Computed values

amorphous SiO2 surface with an OH density of 4.1 nm⁻², (cyclopentadienyl)tris(dimethylamido)hafnium adsorbed on a full inhibitor layer of benzotriazole (bound by benzotriazole + OH* → C6H4N3* + H2O; 2.1 per nm²), less one molecule per cell,, 1.45 nm² cell, gas at 10 Pa / transition-state theory on rev-vdW-DF2//r2SCAN+rVV10 (remark: not checked against measurements; one patch of a glass that a learned potential made; the reference layer relaxed to a lower form; the slab has a lower form; with estimated vibrations) / log10 θ_mol,eq (fractional, non-reactive) at 250 °C: -7.8
fcc Ir(111) with a thin Al2O3 capping layer generated by melt-quench, layer of 49 atoms per nm², mean of 2 samples, 102 Å² surface cell / r²SCAN (remark: a learned potential made the layer) / mean Ir–Al bond distance across the interface between added atoms and substrate: 2.84 Å / mean Ir–O bond distance across the interface between added atoms and substrate: 2.14 Å